DFT results

Within HSE06 hybrid DFT, Ge3Se4 [P212121] is found to have a theoretical direct band gap of 1.99 eV and a theoretical band-gap energy (incl. SOC) of 1.76 eV. Within diffusion Monte Carlo on cohesion (with LDA's fixed nodes), hexagonal SrCa4(PO4)3F [P6_3, no. 173] is found to have a DMC cohesive energy of 5.82 eV atom⁻¹. Within r2SCAN meta-GGA, tetragonal Ba2TaO4 [I4/mmm, no. 139] is found to have a logarithmic moment ω_log of the Eliashberg spectral function at the r2SCAN level of 24.0 meV, a λ_L (clean limit, r2SCAN) of 68 nm, a ξ_0 (clean limit, r2SCAN) of 2584 nm and a r2SCAN product λ⟨ω²⟩ of EPC constant and mean square phonon frequency of 467 meV². Within r2SCAN meta-GGA, orthorhombic LaRhHg(131) [Cmcm, no. 63] is found to have a work function φ of 3.34 eV. tetragonal Mg2HgZn2Se5 [I-4m2, no. 119] was studied in r2SCAN+rVV10, where its ρ_calc equals 5.13 g/cc, its energy relative to competing phases equals 29 meV atom⁻¹ and its E_coh equals 3.07 eV atom⁻¹. Co3GeSe5 [P2/m] was studied in r2SCAN meta-GGA, where its largest local moment equals 1.09 μB, its μ_0M equals 0.09 T, its unsigned degree of spin polarisation at E_F equals 83 % and its energy by which FM order is favored over the best competing order equals 11 meV per magnetic atom. Within r2SCAN+rVV10, ZnGaAlTe4 [I-4] is found to have a bulk modulus of 37 GPa. Within r2SCAN meta-GGA, monoclinic Ba3Mo2O8(20-1) [C2/c, no. 15] is found to have an ionization potential of 2.85 eV. K2Sn2O3 [I213] was studied in HSE06 hybrid DFT, where its theoretical E_gap equals 1.86 eV. Within r2SCAN+rVV10, monoclinic Sb2TeS2 [C2/m, no. 12] is found to have a rigidity modulus of 12 GPa and a Young's modulus (Y) of 31 GPa. Within PBEsol+DMFT at 600 K, rhombohedral Mn3TeO6 [R-3, no. 148] is found to have a relative DMFT spectral weight of the magnetic ions at the poorer gap edge (taken as 0 for no gap or a gap set by a wide band) of 0.00 %. monoclinic Sc5ZrCo4 [Cm, no. 8] was studied in r2SCAN meta-GGA, where its formation energy per atom equals -0.15 eV atom⁻¹.